Simulation summary

When the Lu-Co compound LuCo (P6₃/mmc) is calculated with r²SCAN, the ρ is 10.02 g/cm³, the E_coh is 4.65 eV per atom and the total DOS at the Fermi energy is 0.624 per eV per atom. When Cs2NiFeO4 (P-1) is calculated with r2SCAN+U, the ρ is 5.03 g/cm³ and the formation energy with respect to competing phases is 37 meV/atom. We ran r²SCAN on AgNaO₂Xe (P2₁/c) and found that its ρ is 4.11 g/cm³ and its E_coh is 2.51 eV per atom. Experiment gives ZrB (NaCl type, Fm-3m) a density of 6.5 g/cm³. When zirconium monoboride (ZrB) (Pnma) is calculated with r²SCAN, the ρ is 6.23 g/cm³, the E_coh is 6.68 eV per atom and the total DOS at the Fermi energy is 0.576 per eV per atom. When BaBiCuF7 (P1) is calculated with r²SCAN, the ρ is 6.29 g/cm³, the formation energy with respect to competing phases is 38 meV/atom and the E_coh is 4.28 eV per atom. We ran r²SCAN on Ta2Mn3Ge (P63/mmc) and found that its ρ is 11.90 g/cm³, its formation energy with respect to competing phases is -11 meV/atom, its E_coh is 5.14 eV per atom and its total DOS at the Fermi energy is 0.75 per eV per atom. When W2Co3Si (P63/mmc) is calculated with r²SCAN, the ρ is 13.40 g/cm³, the formation energy with respect to competing phases is 24 meV/atom, the E_coh is 5.97 eV per atom and the total DOS at the Fermi energy is 0.88 per eV per atom. We ran r2SCAN+U on LiCrB2O4F2 (C2/c) and found that its ρ is 3.53 g/cm³. We ran r²SCAN on lanthanum manganese nitride (LaMnN₂) (Pmmn) and found that its ρ is 6.86 g/cm³ and its E_coh is 5.33 eV per atom. We ran r2SCAN+rVV10 on indium chromium telluride (In₂CrTe₆) (P1) and found that its ρ is 5.87 g/cm³, its formation energy with respect to competing phases is 63 meV/atom and its E_coh is 2.98 eV per atom. When As₂Ga₃Sb (C2) is calculated with r2SCAN+rVV10, the ρ is 5.46 g/cm³, the formation energy with respect to competing phases is 20 meV/atom and the E_coh is 3.35 eV per atom. We ran r2SCAN+rVV10 on F₅Sb₂ (C2/c) and found that its ρ is 4.86 g/cm³, its formation energy with respect to competing phases is 104 meV/atom and its E_coh is 3.72 eV per atom. When BaBiSbSe₂ (P4/nmm) is calculated with r²SCAN, the ρ is 6.52 g/cm³, the formation energy with respect to competing phases is 176 meV/atom, the E_coh is 3.33 eV per atom and the total DOS at the Fermi energy is 0.36 per eV per atom. When lanthanum beryllium oxide (La₂BeO₄) (I4̄2d) is calculated with r²SCAN, the ρ is 5.37 g/cm³ and the E_coh is 6.63 eV per atom. When strontium magnesium sulfide (Sr₂Mg₃S₅) (C2/m) is calculated with r²SCAN, the ρ is 3.11 g/cm³, the formation energy with respect to competing phases is 48 meV/atom and the E_coh is 4.29 eV per atom. When GeInSb (Pmn2₁) is calculated with r2SCAN+rVV10, the ρ is 5.64 g/cm³, the formation energy with respect to competing phases is 82 meV/atom, the E_coh is 3.22 eV per atom and the total DOS at the Fermi energy is 0.01 per eV per atom.